Cu3 Sn1(0001) in #194, 6.5 Å thick layer / PBE+D3 (remark: doubtful: it includes the strain energy of another functional's geometry) / γ$_{surf}$ 1.46 J/m²
t-ZrO$_{2}$(100), 5.4 Å thick layer / TPSS (remark: doubtful: it includes the strain energy of another functional's geometry) / γ$_{surf}$ 1.62 J/m²; vs experimental value: ZrO2 (tetragonal, P42/nmc): mean surface energy 0.9 J/m² (powder, nanostructure, surface enthalpy, nanocrystalline, area from XRD crystallite size, oxide melt solution calorimetry)
S3 Sn1 Sr1 in #62, bismuth-for-tin substitution (Bi$_{Sn}$), site fraction 1/8 / PBE (remark: doubtful) / net spin magnetic moment per cell 0.332 μB / maximum atom-resolved spin moment 0.047 μB
thortveitite-type Y$_{2}$Si$_{2}$O$_{7}$ / SevenNet-l3i5 (machine-learned potential) / ΔE$_{f}$ -3.22 eV/atom
CdHgTe2 in Cm / Stillinger-Weber (force field) / average volume per atom 33.8 Å³/atom
Br3 Mg2 P1 Sn1 in #123 / MACE-MPA-0 (machine-learned potential) / elastic tensor component C$_{44}$ 14.52 GPa / isotropic Poisson ratio (VRH) 0.270 / polycrystalline longitudinal elastic wave velocity v$_{l}$ 3.911 km/s / polycrystalline transverse sound velocity 2.197 km/s / Debye temperature from elastic wave velocities 245.2 K
B2 PdAl in Pm-3m, neutral Pd vacancy, 32-atom cell / PBE / electronic DOS in a window of about ±0.4 eV centered on the Fermi energy 0.351 states/eV per atom
ordered Hg$_{0.5}$Zn$_{0.5}$Se(11$\bar{2}$0) in #160, 10.4 Å thick layer / r2SCAN / mean nearest-neighbour distance 2.479 Å / film thickness t from the outermost nuclear positions 9.072 Å / shortest interatomic distance d$_{min}$ 2.397 Å
alpha-GeSe in Pnma, sheet, 3 layers / rev-vdW-DF2 (remark: doubtful) / harmonic mean of the directional hole effective masses 0.243 m_0
Sn2Si4C5Ge in Pm, neutral Si vacancy (site 2 of 4), 24-atom cell / PBE / electronic DOS in a window of about ±0.4 eV centered on the Fermi energy 0.146 states/eV per atom
Ge1 N2 O1 Si1(100) in #4, 9.6 Å thick layer / PBE / ionisation energy 6.92 eV
HfTi3Si4 in Pm / rev-vdW-DF2 / electronic DOS in a window of about ±0.4 eV centered on the Fermi energy 0.397 states/eV per atom
InGaAlAs3 in Imm2, (010) surface, 6.2 Å film / r2SCAN / mean nearest-neighbour distance 2.490 Å / film thickness t from the outermost nuclear positions 4.710 Å / shortest interatomic distance d$_{min}$ 2.442 Å
γ-ZnCl$_{2}$, freestanding sheet, 3 layers thick / PBE+D3(BJ) / ionisation energy 7.67 eV
Zr$_{2}$CS MAX phase / PBEsol / electronic DOS in a window of about ±0.4 eV centered on the Fermi energy 0.225 states/eV per atom
S2 W1, neutral tungsten vacancy (V$_{W}$) in a sheet, 36-atom host supercell, W-rich regime / PBEsol (remark: doubtful: it includes the strain energy of another functional's geometry) / formation enthalpy 6.96 eV
Nb3 S1 Se5 in #8 / rev-vdW-DF2 / NbSe$_{2}$–NbS$_{2}$ mixing energy (R3m endmembers as reference) -1.221 meV per atom
Ge4 Si2 Ta3 in #21 / PBEsol / a 4.889 Å / b 8.460 Å / c lattice constant 6.680 Å / D$_{calc}$ 10.69 g/cm³ / mean nearest-neighbour distance 2.603 Å / shortest interatomic distance d$_{min}$ 2.592 Å
Hf1 Si4 V1(010) in #38, 5.4 Å thick layer / PBE / γ$_{surf}$ 1.80 J/m²
Pt1 S8 Sn1 Zr2 in #12, freestanding sheet, 2 layers thick / SCAN / CBM depth below vacuum 5.38 eV
ordered Mg$_{0.5}$Zn$_{0.5}$O in #115, gallium-for-zinc substitution (Ga$_{Zn}$), site fraction 1/8 / PBE / a 3.289 Å / c lattice constant 4.570 Å / average of the 4 shortest interatomic distances from the doping site 1.911 Å / lattice volume change on a per-atom basis 0.921 %
Ag2Cu, (0001) film, about 13 Å thick ({111} on the underlying cubic axes), with Mg for the outermost Ag / LDA / electronic DOS in a window of about ±0.2 eV centered on the Fermi energy 0.370 states/eV per atom
Li1 O6 Sb1 Sn2 in #146, neutral tin vacancy (V$_{Sn}$) (site 2 of 2), periodic cell with 30 atoms / HSE06 / calculated largest energy gap near the Fermi level 1.342 eV / calculated energy separation between the highest filled and lowest empty states 1.342 eV
Al2 As1 Ga2 P3(010) in #8, 3.9 Å thick layer / HSE06@PBE / calculated band-gap energy 2.76 eV
Mo3 S4 Se2 in #1, freestanding sheet, thickness 1 layer / SevenNet-l3i5+D3(BJ) (machine-learned potential) / cleavage energy 0.52 J/m²
rutile-type IrO$_{2}$(100), 6.7 Å thick layer / PBE / γ$_{surf}$ 2.02 J/m²
WC-type CrC(11$\bar{2}$0), 4.0 Å thick layer / PW91 (remark: doubtful) / electronic DOS in a window of about ±0.2 eV centered on the Fermi energy 0.847 states/eV per atom
Pb2ZrTiO6 in Amm2, (010) surface, 12.0 Å film / PBE / mean nearest-neighbour distance 2.026 Å / film thickness t from the outermost nuclear positions 11.60 Å / shortest interatomic distance d$_{min}$ 1.735 Å
Mo1 P1 Ru1(10$\bar{1}$0) in #189, 21.0 Å thick layer / PBE / electronic DOS in a window of about ±0.2 eV centered on the Fermi energy 0.933 states/eV per atom
ordered In$_{0.5}$Ga$_{0.5}$P(11$\bar{2}$0) in #156, 8.1 Å thick layer / PBE / γ$_{surf}$ 0.50 J/m²
Si2GeN4 in P21/m, (010) surface, 5.9 Å film / LDA / ionisation energy 6.43 eV
Mo1 S2 Se2 W1 in #6, freestanding sheet, thickness 1 layer / PBE / harmonic mean of the directional hole effective masses 0.484 m_0